A two-dimensional (2D) nanosheet of germanium(II) selenide (GeSe) (-3% equibiaxial in-plane strain) was studied in PBEsol (remark: without LO-TO splitting), where its top zone-centre optical mode equals 226 cm-1. Within rSCAN, Ag3AuCu2Sn2 (space group No. 38) (-2.25% equibiaxial strain in (001), other strain components zero) is found to have a density of states N(E) averaged over approximately E_F ± 0.2 eV of 0.246 states/eV per atom and a half-trace of the in-plane stress tensor (compression negative) of -5.428 GPa. AlBN2 (space group No. 187) was studied in PBE+D3(BJ), where its lattice constant a equals 2.876 Å, its density ρ equals 2.255 g cm⁻³ and its mean NN distance equals 1.660 Å. defect chalcopyrite zinc gallium sulfide (space group No. 82) (ε_biax = -1% in the (001) plane) was studied in PBE, where its orientationally averaged effective hole mass (harmonic average) equals 0.455 mₑ, its total energy per atom referenced to zero strain equals 1.023 meV atom⁻¹ and its half-trace of the in-plane stress tensor (compression negative) equals -0.695 GPa. lithium niobite (LiNbO2) (space group No. 194) (ε_biax = +2% in the (0001) plane) was studied in GW (G0W0@PBEsol), where its calculated E_g equals 2.28 eV. Within PBE, Ba2ZrSi2O8 (space group No. 100) is found to have a mean atomic volume of 15.8 A^3/atom. Sc5YN6 (space group No. 12) was studied in PBEsol, where its lattice constant a equals 13.99 Å, its lattice parameter b equals 3.208 Å, its lattice parameter c equals 6.424 Å, its density ρ equals 4.708 g cm⁻³, its mean NN distance equals 2.212 Å and its conventional unit cell angle β equals 103.3 degrees. GaAlNP (space group No. 156) (ε_biax = -3% in the (10-10) plane) was studied in PET-OMAD-S (machine-learned potential), where its softest optical mode frequency at q = 0 (negative if unstable) equals 102.1 cm-1.